Simulation summary

At the HSE06 level, a random alloy of Ho0.5Gd0.5TaO4 [P2/c] (remark: 4f levels left out) shows a calculated band gap of 5.68 eV.
According to HSE06, a random alloy of Sn0.05Hf0.95O2 [P21/c] has a calculated band gap of 5.41 eV.
At the r2SCAN+rVV10 level, AsTeBr [P3m1] shows a calculated band gap of 1.12 eV.
At the r2SCAN level, Hf3MgN4 [Pm-3m] shows a calculated band gap of 0.00 eV.
At the r2SCAN level, TaZrC2 [R-3m] shows a calculated band gap of 0.00 eV.
According to r2SCAN+rVV10, K2Sn(SH)6 [R-3] has a calculated band gap of 2.47 eV.
According to r2SCAN+rVV10, Ag2Al2Te3Se [C2] has a calculated band gap of 1.63 eV.
At the r2SCAN level, Sc2GeTe [P63/mmc] shows a calculated band gap of 0.00 eV.
At the HSE06 level, a random alloy of Cu0.75Mg0.25WO4 [P2/c] (remark: The cell didn't keep the structure that is given, since it was strained by 6%, so its values are those of a distorted form) shows a calculated band gap of 3.31 eV.
According to r2SCAN, Ti4MgN5 [Immm] has a calculated band gap of 0.00 eV.
According to HSE06, a random alloy of ZnGe0.75Sn0.25P2 [I-42d] has a calculated band gap of 1.88 eV.
According to HSE06, a random alloy of Nb0.75V1.25O5 [C2/c] has a calculated band gap of 2.98 eV.